When a pair made of substitutional Ga and substitutional Se in Si (charge 0, spin 1/2, about C3v symmetry, nucleus: Si with 4 Si at 2.36 Å, 5.84 Å from the atom with the most spin, mean of 3 alike) is calculated with PBEsol on HSE06 geometries (remark: probably depends on the cell's size; the isotropic part lacks core polarization), the isotropic ²⁹Si hyperfine parameter A_iso is -18.6 MHz and the anisotropic HF interaction constant b for ²⁹Si (defined by A∥ = a + 2b) is -0.25 MHz. We ran r2SCAN on HSE06 geometries on a pair made of a substitutional As impurity at the Si site and a substitutional vanadium impurity at the Si site in 4H-SiC (4H polytype, charge 0, spin 1, on the hexagonal site of Si and the quasi-cubic site of Si, about Cs symmetry, nucleus: Si with 4 C at 1.85 to 1.90 Å, 3.02 Å from the atom with the most spin, mean of 2 alike) (remark: the isotropic part lacks core polarization) and found that its isotropic ²⁹Si hyperfine parameter A_iso is -21.2 MHz and its anisotropic HF interaction constant b for ²⁹Si (defined by A∥ = a + 2b) is -0.93 MHz.